DFT results

When C11b WSi2(001) (film 7.8 angstroms in thickness) is calculated with GGA-PBE (remark: doubtful: it includes the strain energy of another functional's geometry), the γ_surf is 2.46 J/m2. When orthorhombic SnSrS3(010) (space group Pnma) (film 5.8 angstroms in thickness) is calculated with PET-OMAD-S+D3(BJ) (machine-learned potential), the γ_surf is 0.88 J/m2. We ran MS2 on cubic Cs2SiF6(110) (space group Fm-3m) (film 9.4 angstroms in thickness) (remark: doubtful: it includes the strain energy of another functional's geometry) and found that its γ_surf is 0.17 J/m2. We ran PBE+D3(BJ) on cubic Li3As(110) (space group Fm-3m) (film 19.5 angstroms in thickness) (remark: doubtful: it includes the strain energy of another functional's geometry) and found that its γ_surf is 1.02 J/m2. We ran PET-OMat-S (machine-learned potential) on hexagonal Ag3Au(0001) (space group P63/mmc) (film 7.2 angstroms in thickness) and found that its γ_surf is 0.73 J/m2. When B1 PbS(110) (film 8.5 angstroms in thickness) is calculated with PET-MAD-S 1.6 (machine-learned potential), the γ_surf is 0.29 J/m2. We ran GGA-PBE on tetragonal Mn2LaGe2(101) (space group I4/mmm) (film 3.8 angstroms in thickness) and found that its γ_surf is 1.36 J/m2. We ran LDA on rhombohedral InF3(11-20) (space group R-3c) (film 8.1 angstroms in thickness) (remark: doubtful: it includes the strain energy of another functional's geometry) and found that its γ_surf is 0.89 J/m2. We ran r²SCAN on monoclinic MgCaO4(001) (space group P21/c) (film 10.3 angstroms in thickness) (remark: doubtful: it includes the strain energy of another functional's geometry) and found that its γ_surf is 0.73 J/m2. When the (100) surface of InBi (space group P4/nmm) (7.4 Å film) is calculated with PW91 (remark: doubtful: it includes the strain energy of another functional's geometry), the γ_surf is 0.36 J/m2. We ran GGA-PBE on CuPt-ordered AlGaAs2(11-20) (film 12.2 angstroms in thickness) and found that its γ_surf is 0.64 J/m2. When monoclinic Ni2Co3(001) (space group C2/m) (film 11.6 angstroms in thickness) is calculated with r²SCAN (remark: doubtful: it includes the strain energy of another functional's geometry), the γ_surf is 2.77 J/m2.